Simulation summary

interstitial H near the interface of SiO₂ on Si₀.₇₅Ge₀.₂₅(110) strained to Si, 0.6 Å deep in Si₀.₇₅Ge₀.₂₅ from interface 2, bonded to 2 Si in the +1 charge state and to 1 Si in the -1 state; HISS (remark: one site in one model; the same calculation in HSE06 missed its lab check); transition level above valence band of Si0.75Ge0.25 (+1/-1) 0.69 eV
C on Si's site with added H near the interface of HfO2/SiO2 on Si0.75Ge0.25(001) strained to Si, 3.1 Å into the Si0.75Ge0.25 from interface 1, the upper (001) face of Si0.75Ge0.25 against SiO2; r²SCAN (remark: one site in one model; the same calculation in HSE06 missed its lab check); transition level above valence band of Si0.75Ge0.25 (0/-1) 0.46 eV
Si vacancy near the interface of coherently strained Si₀.₇₅Ge₀.₂₅ on a Si(001) substrate, 3.4 Å deep in Si₀.₇₅Ge₀.₂₅, measured from interface 1, 4-fold coordinated by Si; r²SCAN (remark: one site in one model; a nearby site is lower; a lower state of another sort isn't counted; the same calculation in HSE06 missed its lab check); transition level above valence band of Si0.75Ge0.25 (0/-2) 0.17 eV